indium fluoride (InF2) in #15
functional: r2SCAN
high-frequency edge of the phonon DOS: 540 cm^-1
mean vibrational frequency: 210 cm^-1
Debye characteristic temperature from the first moment of the phonon spectrum: 402 K
widest phononic band gap: 22 cm^-1
zero-point energy: 39.0 meV atom⁻¹
specific heat at constant volume at 298 K: 0.438 J/(g K)

manganese zirconium telluride (MnZrTe3) in #11
functional: r²SCAN+rVV10
remark: may be too low, without LO-TO splitting
high-frequency edge of the phonon DOS: 206 cm^-1

Ba2CaCuCr2F14 in #15
functional: r²SCAN+U
high-frequency edge of the phonon DOS: 618 cm^-1
highest LO phonon frequency at Γ: 618 cm^-1
mean vibrational frequency: 271 cm^-1
Debye characteristic temperature from the first moment of the phonon spectrum: 520 K
widest phononic band gap: 34 cm^-1
zero-point energy: 50.4 meV atom⁻¹

CdZnSn2Sb4 in I-4
functional: r²SCAN+rVV10
remark: may be too low, without LO-TO splitting
high-frequency edge of the phonon DOS: 194 cm^-1

cubic Na3Sb in Fm-3m
functional: r²SCAN+rVV10
high-frequency edge of the phonon DOS: 212 cm^-1
highest LO phonon frequency at Γ: 180 cm^-1
mean vibrational frequency: 122 cm^-1
Debye characteristic temperature from the first moment of the phonon spectrum: 234 K
widest phononic band gap: 0 cm^-1
zero-point energy: 22.7 meV atom⁻¹

calcium lanthanum aluminum oxide (CaLaAl3O7) in #35
functional: r2SCAN
high-frequency edge of the phonon DOS: 947 cm^-1
highest LO phonon frequency at Γ: 947 cm^-1
mean vibrational frequency: 416 cm^-1
Debye characteristic temperature from the first moment of the phonon spectrum: 798 K
widest phononic band gap: 53 cm^-1
zero-point energy: 77.4 meV atom⁻¹

Sr2GaNbO6 in I4/m
functional: r2SCAN
high-frequency edge of the phonon DOS: 834 cm^-1
mean vibrational frequency: 321 cm^-1
Debye characteristic temperature from the first moment of the phonon spectrum: 615 K
widest phononic band gap: 122 cm^-1
zero-point energy: 59.7 meV atom⁻¹
specific heat at constant volume at 298 K: 0.460 J/(g K)

CoTe6O13 in #2
functional: r²SCAN+U
high-frequency edge of the phonon DOS: 788 cm^-1
highest LO phonon frequency at Γ: 785 cm^-1
mean vibrational frequency: 324 cm^-1
Debye characteristic temperature from the first moment of the phonon spectrum: 622 K
widest phononic band gap: 43 cm^-1
zero-point energy: 60.3 meV atom⁻¹